DFT results

| Formula | Space group | System | Theory | Result | observed |
|---|---|---|---|---|---|
| K4SeSO6 | P3m1 | -3% biaxial strain in the (0001) plane | HSE06+BSE | binding energy E_b of the lowest-energy direct exciton 2.028 eV; lowest optically allowed excitonic transition energy 4.198 eV; refractive index n at 589 nm with electron-hole interaction 1.738 | - |
| ordered Hf0.25Zr0.5Ti0.25O2 | I-42m | - | G0W0+BSE | binding energy E_b of the lowest-energy direct exciton 0.642 eV; lowest optically allowed excitonic transition energy 5.182 eV; refractive index n at 589 nm with electron-hole interaction 2.271 | - |
| ZnV2O6 (zinc metavanadate) | Amm2 | - | HSE06+BSE | binding energy E_b of the lowest-energy direct exciton 1.331 eV; lowest optically allowed excitonic transition energy 2.222 eV | - |
| ScAuF4 | P4/mmm | - | HSE06+BSE | binding energy E_b of the lowest-energy direct exciton 1.282 eV | - |
| PbInScCl6 | P312 | - | HSE06+BSE | binding energy E_b of the lowest-energy direct exciton 0.864 eV; lowest optically allowed excitonic transition energy 3.533 eV; refractive index n at 589 nm with electron-hole interaction 2.137 | - |
| hafnon (hafnium(IV) silicate) | - | -2% biaxial strain in the (110) plane | HSE06+BSE | binding energy E_b of the lowest-energy direct exciton 1.011 eV; lowest optically allowed excitonic transition energy 6.566 eV; refractive index n at 589 nm with electron-hole interaction 2.005 | - |
| alpha-quartz silicon(IV) oxide | - | - | HSE06+BSE | binding energy E_b of the lowest-energy direct exciton 1.149 eV; refractive index n at 589 nm with electron-hole interaction 1.601 | exciton binding energy 0.6 eV (α-quartz, single crystal, approximate, absorption edge minus first exciton peak), refractive index 1.5 (quartz, mean value) |
| SrCsCO3F | P-6m2 | -0.75% biaxial strain in the (11-20) plane | HSE06+BSE | binding energy E_b of the lowest-energy direct exciton 1.920 eV; refractive index n at 589 nm with electron-hole interaction 1.665 | - |
| RaSnCl5F | Cm | - | HSE06+BSE | binding energy E_b of the lowest-energy direct exciton 1.272 eV; lowest optically allowed excitonic transition energy 3.193 eV; refractive index n at 589 nm with electron-hole interaction 1.891 | - |
| TaAsO5 | P4/nmm | on the lattice of TaPO5 | HSE06+BSE | binding energy E_b of the lowest-energy direct exciton 1.495 eV; lowest optically allowed excitonic transition energy 5.574 eV; refractive index n at 589 nm with electron-hole interaction 2.005 | - |
| YLiRb2F6 | Fm-3m | - | HSE06+BSE | binding energy E_b of the lowest-energy direct exciton 1.855 eV; lowest optically allowed excitonic transition energy 7.620 eV; refractive index n at 589 nm with electron-hole interaction 1.562 | - |
| CaH4O2Br2 | C2/m | - | G0W0+BSE | binding energy E_b of the lowest-energy direct exciton 1.062 eV; lowest optically allowed excitonic transition energy 6.884 eV; refractive index n at 589 nm with electron-hole interaction 1.614 | - |